Simulation summary

Nb2SSe3, two-dimensional structure, at the lattice parameters of Mo2SSe3 / GGA-PBE (remark: doubtful) / work function: 5.51 eV
WSSe, sheet, on the lattice of SnSSe / GGA-PBEsol (remark: doubtful) / work function: 5.38 eV
CrTe2, two-dimensional structure, uniaxial strain εxx = +0.8%, x ∥ shortest lattice vector / GGA-PBE / work function: 5.05 eV
MnGaAlS4, sheet, on the lattice of MnGaAlSe4 / GGA-PBE (remark: doubtful) / work function: 3.95 eV
Pt2SeTe, two-dimensional structure / HSEsol (remark: doubtful) / work function: 4.50 eV
FeS, two-dimensional structure / GGA-PBEsol / work function: 4.87 eV
NbMoS4, two-dimensional structure / GGA-PBE / work function: 6.04 eV
CoBr2, two-dimensional structure / GGA-PBEsol / work function: 5.60 eV